{"compound": "interstitial oxygen in a stack of amorphous HfO₂ sandwiched between TiN(111) electrodes with 5.2 more O atoms per nm²", "system": "1.3 Å from the electrode's outer plane at interface 2, 8.6×10¹³ per cm²", "method": "DFT-r2SCAN", "remark": "one site in one model; the defect moves or rebonds away from this site; includes a wider rearrangement of the stack; only its sign was checked against measurements", "shift of the electron barrier (positive if the effective work function rises) [eV]": 0.37}
{"compound": "La on Zr's site in a stack of orthorhombic Hf0.5Zr0.5O2 between W(001) electrodes with 6.0 more O per nm²", "system": "2.7 Å from the electrode's outer plane at interface 1, at a site bonded to 7 O, 7.5×10¹³ per cm²", "method": "DFT-PBEsol", "remark": "one site in one model; includes a wider rearrangement of the stack; another form of the defect shifts it differently; only its sign was checked against measurements", "shift of the electron barrier (positive if the effective work function rises) [eV]": -0.18}
{"compound": "H_i in the Mo(110)-electrode/amorphous SiO₂/Mo(110)-electrode stack with 1.8 nm⁻² of excess O", "system": "1.0 Å from the electrode's outer plane at interface 1, 8.9×10¹³ per cm²", "method": "DFT-PBEsol", "remark": "one site in one model; only its sign was checked against measurements", "shift of the electron barrier (positive if the effective work function rises) [eV]": 0.02}
{"compound": "O vacancy in an Mo(110)/amorphous Al₂O₃/Mo(110) stack with 6.2 more O per nm²", "system": "3.9 Å from the electrode's outer plane at interface 2, in the amorphous Al2O3, at a site bonded to 3 Al, 8.9×10¹³ per cm²", "method": "DFT-HSE06", "remark": "one site in one model; includes a wider rearrangement of the stack; only its sign was checked against measurements", "shift of the electron barrier (positive if the effective work function rises) [eV]": -0.40}
{"compound": "N_i in an m-HfO₂(001) stack with TaN(001) electrodes on both sides", "system": "2.2 Å from the electrode's outer plane at interface 1, 7.5×10¹³ per cm²", "method": "DFT-r2SCAN", "remark": "one site in one model; includes another atom's leaving its site; includes a wider rearrangement of the stack; another form of the defect shifts it differently; only its sign was checked against measurements", "shift of the electron barrier (positive if the effective work function rises) [eV]": -0.01}
{"compound": "Cl on O's site in a stack of amorphous HfO₂ between Ti₃AlC(001) electrodes", "system": "1.9 Å from the electrode's outer plane at interface 1, at a site bonded to 1 Al + 2 Hf, 7.2×10¹³ per cm²", "method": "LAK", "remark": "one site in one model; includes a wider rearrangement of the stack; only its sign was checked against measurements", "shift of the electron barrier (positive if the effective work function rises) [eV]": -0.02}
{"compound": "interstitial H in a stack of amorphous Ta₂O₅ between TiN(001) electrodes with 5.2 extra O per nm²", "system": "2.4 Å from the electrode's outer plane at interface 1, 8.6×10¹³ per cm²", "method": "LAK", "remark": "one site in one model; only its sign was checked against measurements", "shift of the electron barrier (positive if the effective work function rises) [eV]": -0.12}
{"compound": "an O vacancy in a stack of monoclinic HfO2(010) between Pt(111) electrodes", "system": "4.5 Å from the electrode's outer plane at interface 2, in the monoclinic HfO2, at a site bonded to 3 Hf, 9.4×10¹³ per cm²", "method": "DFT-r2SCAN", "remark": "one site in one model; includes a wider rearrangement of the stack; only its sign was checked against measurements", "shift of the electron barrier (positive if the effective work function rises) [eV]": -0.39}
{"compound": "interstitial H in a stack of orthorhombic Hf0.5Zr0.5O2 between TiN(111) electrodes with 5.6 more O per nm²", "system": "2.5 Å from the electrode's outer plane at interface 1, 6.3×10¹³ per cm²", "method": "DFT-PBEsol", "remark": "one site in one model; the oxide holds a little charge at the Fermi level; only its sign was checked against measurements", "shift of the electron barrier (positive if the effective work function rises) [eV]": 0.11}